(111) cleavage through a layer of substitutional Re on Al sites in aluminum (Al) in Fm-3m (rhenium sheet concentration 3.63/nm², equivalent to 1 in every 4 primitive planar cells, neutral supercell, split at an interlayer distance of 2.30 Å) was studied in r2SCAN meta-GGA (remark: this method missed its lab check), where its change in relaxed work of separation per Re atom (bulk-to-surface segregation energy, negative if embrittling) equals 0.63 eV and its relative change in relaxed W$_{sep}$ vs. the pure crystal equals 19.5 %.